DFT results

| Formula | Space group | System | Theory | Remark | Surface energy [J/m2] |
|---|---|---|---|---|---|
| lithium beryllium oxide Li₄Be₃O₅ | Imm2 | (051) facet | DFT (r2SCAN) | - | 0.96 |
| Nb2Fe | I4/mmm | (112) surface | DFT (PBEsol) | - | 2.58 |
| lithium manganese cobalt germanide LiMnCoGe | F-43m | (111) facet | DFT (r2SCAN) | - | 1.22 |
| palladium gallium arsenide Pd₂GaAs | Pmn2₁ | (100) facet | DFT (r2SCAN) | - | 1.09 |
| wolframite-type InVO4 | P2/c | (110) surface | DFT (PBEsol) | - | 0.87 |
| mercury selenide HgSe | Pnma | (001) facet | r2SCAN+rVV10 | - | 0.36 |
| tantalum iron aluminum silicide Ta₂Fe₄AlSi | P4/mmm | (112) facet | DFT (r2SCAN) | - | 2.56 |
| iron cobalt boride FeCo₂B | Pnma | (110) facet | DFT (r2SCAN) | - | 2.51 |
| Fr4HgSb2 | R-3m | (0001) surface | r2SCAN+rVV10 | - | 0.15 |
| platinum chromium oxide PtCrO₄ | I4₁md | (310) facet | DFT (r2SCAN) | - | 1.56 |
| hafnium manganese cobalt silicide HfMn₃Co₈Si₄ | Pm-3m | (211) facet | DFT (r2SCAN) | - | 2.62 |
| V3Mn2C4 | P-3m1 | (01-13) surface | DFT (r2SCAN) | - | 1.55 |
| S(3-1-21) slab | R-3 | - | r2SCAN+rVV10 | - | 0.18 |
| LiSiBO₄(11-20) slab | R3 | - | DFT (r2SCAN) | - | 1.06 |
| ZnMn₂Sr₂As₂O₂(105) slab | I4/mmm | - | DFT (r2SCAN) | perhaps lowered by a distortion | 1.00 |
| TmB₁₂C₂(103) slab | Immm | - | DFT (r2SCAN) | - | 1.84 |